{"compound": "cubic ScAl", "space_group": "Pm-3m, cubic", "system": "Sn diffusion via vacancies, from substitutional Sn on the Sc sublattice plus an Sc vacancy, the most stable pair having Sn on an Al site", "method": "PBEsol on r²SCAN geometries", "remark": "the same calculation in r2SCAN missed its lab check; the whole cell distorts, so it may depend on the cell's size; may not be converged with the cell's size; an upper bound", "diffusion activation energy at constant vacancy concentration [eV]": 1.00}